DFT results

Formula & System & Method & Remark & Core-level C 1s binding-energy shift (relative to C bonded to 3 H and C in gaseous Hf(MeCp)2Me(OMe)) [eV] \\
\hline
OH-terminated amorphous SiO₂ (4.1 OH nm⁻²) & C atom (in a molecule with no bond to the surface; bonded to 3 H and C; one of 2 alike) of intact adsorbed Hf(MeCp)2Me(OMe), adsorbate coverage of 0.69 per nm² & HSE06 ΔSCF on r2SCAN+rVV10 geometries & not checked against measurements; one small patch, and a learned potential made the glass; the surface is metastable, as it has a lower form & -0.07 \\